Computed values

1. Cu (111) on GaP (111)B: r2SCAN+rVV10 shortest nearest-neighbour distance across the interface 2.29 angstrom, interface dipole potential -0.78 eV